1. triclinic CaHf7O15 in #1: r2SCAN+U, scaled to measurement Mn²⁺ luminescence energy from r2SCAN+U 2.10 eV
2. monoclinic HgNi3O6 in #12: r²SCAN V/N 12.2 Å³/atom
3. Ca2PdZn2 in Immm: r2SCAN+rVV10 bulk modulus K 55 GPa
4. orthorhombic SrLaCuS3 in #62: r²SCAN bulk modulus K 68 GPa
5. HfNiGa in P-62m: r²SCAN magnetic moment 0.00 μB/atom
6. tetragonal BaPbCl2F2 in #99: HSE06 formation energy -2.64 eV atom⁻¹
7. Sc3AsTe3 in P21/m: r2SCAN+rVV10 ρ 5.28 g/cc, energy above the convex hull of competing phases 48 meV atom⁻¹, cohesive energy per atom 4.76 eV atom⁻¹, DOS(E_F) 0.11 per eV per atom
8. TaFeAs in Pnma: r²SCAN largest local moment 1.49 μB, net magnetization 0.00 T, modulus of the electron spin polarization P(E_F) 0.00 %, energy advantage of parallel spin alignment over the best alternative arrangement -54 meV per magnetic atom
9. tetragonal Zr2N in #136, (211) facet: PBEsol surface energy per unit area 2.28 J/m2
10. rhombohedral TlBS2 in #166: HSE06 calculated bandgap energy 2.48 eV
11. Cr2AlC MAX phase in P63/mmc, (10-10) surface: r²SCAN surface energy per unit area 1.99 J/m2
12. B2 FeRh, (110) facet: r²SCAN work function Φ 4.79 eV
13. triclinic Hf3ZrO8 in #2: HSE06 calculated bandgap energy 5.56 eV
14. rhombohedral CsSbF6 in #148, (11-20) facet: r2SCAN+rVV10 electron affinity (semilocal DFT) 3.77 eV, ionization energy (IE) calculated with a semilocal XC functional 10.12 eV
15. Cd2MnTeO6 in P21/c: HSE06 calculated bandgap energy 1.81 eV
16. monoclinic TaNi5 in #12, (001) facet, spin polarization neglected: r2SCAN+rVV10 surface energy per unit area 3.16 J/m2
17. La2Ge5 in Cmmm: r2SCAN+rVV10 (remark: with most of the surface rearranged) elongation ratio of the Wulff shape 1.12, flatness of the Wulff polyhedron 1.006, fractional area of the dominant set of symmetry-equivalent faces on the Wulff polyhedron 40 %, mean specific surface energy of the Wulff polyhedron 0.86 J/m2, energy of formation of a 5 nm nanocrystal -0.426 eV atom⁻¹, sphericity (Wulff construction) 0.94
18. orthorhombic KCuO in #63: r²SCAN ρ 3.09 g/cc, energy above the convex hull of competing phases 20 meV atom⁻¹, cohesive energy per atom 3.59 eV atom⁻¹; vs measured: KCuO (KAgO type, I-4m2): density = 3.32 g/cm³ (X-ray density)
19. viitaniemiite (NaCaAl(PO4)(OH)F2): an estimate of Ce³⁺'s light (r2SCAN+U ΔSCF and a learned potential's force constants, scaled to measurement) predicted energy of the 5d–4f luminescence of Ce³⁺ 3.78 eV
20. orthorhombic Mg2HfTi2N5 in #71: r²SCAN ρ 6.34 g/cc, energy above the convex hull of competing phases 58 meV atom⁻¹, DOS(E_F) 0.17 per eV per atom
21. orthorhombic Ba2CdSb2 in #36: HSE06 with spin-orbit coupling ΔE_g (smallest vertical gap minus band gap, HSE06 with SOC) 0.00 eV, HSE06 energy gap without minus with spin-orbit interaction 0.17 eV
22. Zn2Si2SbP3 in C2: r²SCAN ρ 4.01 g/cc, energy above the convex hull of competing phases 59 meV atom⁻¹, cohesive energy per atom 3.39 eV atom⁻¹
23. orthorhombic NaGe2N3 in #36, neutral missing N atom (VN): r²SCAN M_tot(with vacancy) − M_tot(pristine) 1 μB
24. tetragonal RuRh4 in #87, (101) facet: r²SCAN surface energy per unit area 2.88 J/m2